Calculated properties

Calculations on monoclinic ordered Hf$_{0.75}$Zr$_{0.25}$N in C2/m, No. 12 with PET-MAD-S 1.6 (machine-learned potential) yield an atomic volume of 11.8 A^3/atom.